DFT results

r²SCAN run on Ag2B2Se3S (C2) finished: elastic constant (C44) = 19.1 GPa, elastic constant (C55) = 23.7 GPa, elastic constant (C66) = 26.5 GPa, elastic constant (C15) = -10.8 GPa, elastic constant (C25) = 4.9 GPa, elastic constant (C35) = -0.9 GPa
r²SCAN run on BaNi3Cu2 (P6/mmm) finished: elastic constant (C11) = 145 GPa, elastic constant (C12) = 73.9 GPa, elastic constant (C13) = 79.9 GPa, elastic constant (C33) = 190 GPa, elastic constant (C44) = 51.4 GPa
r²SCAN run on Ta2V3Ge (tantalum vanadium germanide) (P6_3/mmc) finished: elastic constant (C11) = 266 GPa, elastic constant (C12) = 143 GPa, elastic constant (C13) = 155 GPa, elastic constant (C33) = 376 GPa, elastic constant (C44) = 71.8 GPa
r²SCAN+U+rVV10 run on FeVCl6 (iron vanadium chloride) (C2/c) finished: elastic constant (C44) = 5.6 GPa, elastic constant (C55) = 5.8 GPa, elastic constant (C66) = 18.3 GPa, elastic constant (C15) = -0.5 GPa, elastic constant (C25) = 1.0 GPa, elastic constant (C35) = 0.1 GPa
r²SCAN run on CoSnS (cobalt tin sulfide) (P2_1/c) finished: elastic constant (C44) = 84.0 GPa, elastic constant (C55) = 69.8 GPa, elastic constant (C66) = 96.7 GPa, elastic constant (C15) = 17.5 GPa, elastic constant (C25) = -17.9 GPa, elastic constant (C35) = -20.8 GPa
r²SCAN+U run on SnFeMgLaO6 (Pc) finished: elastic constant (C44) = 76.0 GPa, elastic constant (C55) = 84.5 GPa, elastic constant (C66) = 72.6 GPa, elastic constant (C15) = 1.6 GPa, elastic constant (C25) = 2.6 GPa, elastic constant (C35) = -6.7 GPa
r²SCAN run on BaPt2Al (Pmmn) finished: elastic constant (C11) = 134 GPa, elastic constant (C12) = 41.0 GPa, elastic constant (C13) = 42.0 GPa, elastic constant (C22) = 118 GPa, elastic constant (C23) = 50.8 GPa, elastic constant (C33) = 94.0 GPa
r²SCAN+U run on FeTiV4O12 (C2) finished: elastic constant (C46) = -2.9 GPa